Calculated properties

## amorphous SiO2 with 4.1 OH per nm², etch step (*O)2SiF2 + HF(g) + H2O(g) → (*O)SiF3 + *OH + H2O(g) (HF breaking the Si-O back bond, with H2O as the proton's relay; once the site has reacted with 1 HF), at a site where one Si atom starts bonded to F at 1.57, F at 1.57, O at 1.61, O at 1.61 Å, 1.45 nm² cell
transition-state theory on r2SCAN+rVV10 results
remark: this method missed its lab check on barriers; one patch of a glass that a learned potential made; one site of one small amorphous model; the surface is metastable, as it has a lower form
log10 of the rate coefficient in s⁻¹ for crossing the activation barrier from the adsorbed state, 25 °C: -0.6
log10 of the rate coefficient in s⁻¹ for crossing the activation barrier from the adsorbed state, 250 °C: 4.5
log10 of the rate coefficient in s⁻¹ for crossing the activation barrier from the adsorbed state, 600 °C: 7.2

## otherwise clean pseudomorphic Si<sub>0.5</sub>Ge<sub>0.5</sub>(001)-2×1 on Si (−2.0% in-plane strain), reaction PH* → P* + H* (decomposition of an adsorbed fragment; the group's H moves to a surface Si atom that is two bonds from its site) bridging the two atoms of one dimer (Si and Si), surface cell area 2.36 nm²
transition-state theory on HSE06-D3(BJ)//r2SCAN+rVV10 results
remark: r2SCAN+rVV10 missed its lab check on barriers; one random arrangement of the alloy; the path was followed in a higher electronic state
lg(k/s⁻¹) at 400 °C: 4.3
lg(k/s⁻¹) at 600 °C: 6.3
lg(k/s⁻¹) at 800 °C: 7.5
lg(k/s⁻¹) at 1000 °C: 8.4

## otherwise H-passivated Si(001)-2×1 surface, reaction SiHCl3(g) → SiHCl2* + Cl* (dissociative adsorption) at neighbouring atoms of two dimers in one row (bare Si and bare Si), surface cell area 2.36 nm²
transition-state theory on r2SCAN+rVV10 results
remark: this method missed its lab check on barriers
lg(k/s⁻¹), adsorbed state → TS, at 800 °C: 10.4
lg(k/s⁻¹), adsorbed state → TS, at 1000 °C: 10.6

## Ge(100)-(2×1), with one H on each dimer atom, reaction Ge-H* + WF6 → Ge-WF5* + HF (ligand exchange on a hydrogen-ended surface), 1.28 nm² cell
transition-state theory on HSE06-D3(BJ)//r2SCAN+rVV10 results
remark: not checked against measurements
lg(k/s⁻¹), adsorbed state → TS, at 300 °C: -2.1
lg(k/s⁻¹), adsorbed state → TS, at 400 °C: 0.0